Calculated properties

Si(100)-(2×1), with one F on each dimer atom, B atom (in BCl2; bonded to 2 Cl, and to F of the surface) of reacted BCl3 (split into BCl2F (with F from the slab, with no bond to the surface) and Cl (on Si)), coverage 0.85 per nm² by r²SCAN ΔSCF on r²SCAN+rVV10 geometries (remark: its lab check passed, but had no case like this; other products may be lower; less sure, as electrons probably drifted into a level that the hole pulls down) -> EB(B 1s) (adsorbate-free surface E_vac = 0, calibrated to one experimental line) 199.94 eV
hydroxylated α-Al2O3(0001) surface with 15.3 bridging OH groups per nm², B atom (in BCl2; bonded to 2 Cl, and to O of the surface) of the adsorbed product of the step O-H* + BCl3 → O-BCl2* + HCl, surface concentration Γ = 0.73 nm⁻² by PBEsol ΔSCF on r²SCAN+rVV10 geometries (remark: its lab check passed, but had no case like this; the product may have lower forms; less sure, as electrons probably drifted into a level that the hole pulls down) -> EB(B 1s) (adsorbate-free surface E_vac = 0, calibrated to one experimental line) 197.51 eV
a-Si3N4 surface at coverages of 4.3 nm⁻² for NH2 and 4.3 nm⁻² for NH, B atom (in B2H6; bonded to 4 H) of reacted B2H6 (rearranged), surface concentration Γ = 0.86 nm⁻² by PBEsol ΔSCF on r²SCAN+rVV10 geometries (remark: its lab check passed, but had no case like this; one small patch, and a learned potential made the glass; the surface is metastable, as it has a lower form; other products may be lower) -> EB(B 1s) (adsorbate-free surface E_vac = 0, calibrated to one experimental line) 192.54 eV
bare C54-phase TiSi2(001), B atom (in B2H6; bonded to 4 H, and to Ti of the surface) of reacted B2H6 (rearranged), surface concentration Γ = 0.64 nm⁻² by RPBE ΔSCF on r²SCAN+rVV10 geometries (remark: its lab check passed, but had no case like this; the thin slab distorts; the surface is metastable, as it has a lower form; other products may be lower) -> EB(B 1s) (EF = 0, calibrated to one experimental line) 189.37 eV
a-SiO2 (4.1 OH/nm²), B atom (bonded to 3 Cl, and to O of the surface) of intact adsorbed BCl3, surface concentration Γ = 0.69 nm⁻² by r²SCAN ΔSCF on r²SCAN+rVV10 geometries (remark: its lab check passed, but had no case like this; one small patch, and a learned potential made the glass; the surface is metastable, as it has a lower form) -> EB(B 1s) (adsorbate-free surface E_vac = 0, calibrated to one experimental line) 199.11 eV
bare TiN (100) substrate, B atom (bonded to 3 Cl, and to N of the surface) of intact adsorbed BCl3, surface concentration Γ = 0.86 nm⁻² by RPBE ΔSCF on r²SCAN+rVV10 geometries (remark: its lab check passed, but had no case like this) -> EB(B 1s) (EF = 0, calibrated to one experimental line) 193.01 eV
monoclinic ZrO2(-111) hydroxylated to 4.5 bridged OH groups/nm², B atom (in B2H6; bonded to 3 H, and to O of the surface) of reacted B2H6 (rearranged), surface concentration Γ = 0.75 nm⁻² by HSE06 ΔSCF on r²SCAN+rVV10 geometries (remark: its lab check passed, but had no case like this; other products may be lower) -> EB(B 1s) (adsorbate-free surface E_vac = 0, calibrated to one experimental line) 195.09 eV
gaseous triethoxyborane (B(OEt)3), B atom (bonded to 3 O), isolated molecule by HSE06 ΔSCF on r²SCAN+rVV10 geometries -> B 1s core ionization energy (vacuum-level reference, calibrated using one measured peak) 197.52 eV, XPS chemical shift of B 1s vs. B bonded to 3 Cl in BCl3(g) -2.46 eV
(111)-oriented CoSi2 with a bare surface ending in the atomic planes Si, Co, Si, B atom (in BCl2; bonded to 2 Cl, and to Co of the surface) of reacted BCl3 (split into BCl2 (on Co and Si) and Cl (on Co and Si)), surface concentration Γ = 0.91 nm⁻² by RPBE ΔSCF on r²SCAN+rVV10 geometries (remark: its lab check passed, but had no case like this; other products may be lower) -> EB(B 1s) (EF = 0, calibrated to one experimental line) 190.84 eV
Mo(110), with half a layer of O in threefold hollows (2×1), B atom (bonded to 4 H and B; 1.9 Å above the adsorbate-free surface's top heavy atom) of intact adsorbed B2H6, coverage 0.89 per nm² by RPBE ΔSCF on r²SCAN+rVV10 geometries (remark: its lab check passed, but had no case like this; at best metastable, as a reacted form is lower) -> EB(B 1s) (EF = 0, calibrated to one experimental line) 190.27 eV
bare Ir(111), B atom (bonded to 3 H, and to 3 Ir of the surface) of intact adsorbed BH3, coverage 0.98 per nm² by r²SCAN ΔSCF on r²SCAN+rVV10 geometries (remark: its lab check passed, but had no case like this; at best metastable, as a reacted form is lower) -> EB(B 1s) (EF = 0, calibrated to one experimental line) 189.09 eV
bare Ru(0001), B atom (in BH2; bonded to 2 H, and to 3 Ru of the surface) of the adsorbed product of the step BH3 → BH2* + H*, coverage 0.99 per nm² by PBEsol ΔSCF on r²SCAN+rVV10 geometries (remark: its lab check passed, but had no case like this; the product may have lower forms) -> EB(B 1s) (EF = 0, calibrated to one experimental line) 188.75 eV